First-principles data

Formula, Space group, Case, Method, Remark, Result
half-Heusler TiPtGe, -, -1% uniaxial strain along [001], r2SCAN, -, "energy relative to the unstrained cell 0.726 meV/atom; uniaxial stress, positive in tension -1.249 GPa"
monoclinic TlNbO4, P2/c, -, SevenNet-0+D3(BJ) (machine-learned potential), without LO-TO splitting, top optical phonon 755 cm⁻¹